Computed values

formula; system; theory; remark; result
clean amorphous Al2O3 surface; "surface Al atom (bonded to 4 O, and to F of the adsorbate; 1.1 Å below the adsorbate-free surface's top heavy atom) beside reacted WF6 (split into F5W (on Al and O) and F (on Al)), coverage 0.90 × 10¹⁴ cm⁻²"; r2SCAN ΔSCF on r2SCAN+rVV10 geometries; "its lab check passed, but had no case like this; one small patch, and a learned potential made the glass; other products may be lower"; "XPS chemical shift of Al 2p3/2 from the substrate component 0.49 eV; Al 2p3/2 initial-state shift vs. the substrate line 0.31 eV; final-state contribution to the Al 2p3/2 core-level shift relative to the substrate peak 0.18 eV"
clean AlN(10-10) surface; "surface Al atom (bonded to 3 N, and to N of the adsorbate; 0.1 Å above the adsorbate-free surface's top heavy atom; Al-N 1.87 to 1.89 Å, Al-adsorbate N 1.87 Å; one of 2 alike) beside reacted Sn(NMe2)4 (split into C4H12N2Sn (on Al and N), C2H6N (on Al and N) and C2H6N (on Al)), coverage 0.59 × 10¹⁴ cm⁻²"; PBEsol ΔSCF on r2SCAN+rVV10 geometries; "its lab check passed, but had no case like this; other products may be lower"; XPS chemical shift of Al 2p3/2 from the substrate component 0.18 eV